Calculations on trigonal Al3As2P [#156] with DFT-LDA yield a computed electronic band gap of 1.24 eV.
Calculations on trigonal barium strontium tin oxide BaSr2Sn3O9 [#164] with GGA-PBEsol yield a computed electronic band gap of 0.73 eV.
Calculations on tetragonal sodium copper telluride NaCuTe [#129] with PBE+SOC yield a computed electronic band gap of 0.43 eV.
Calculations on Ga5AlN3Sb3 [Pm] (+2% biaxial strain in the (010) plane) with GGA-PBE yield a computed electronic band gap of 0.00 eV.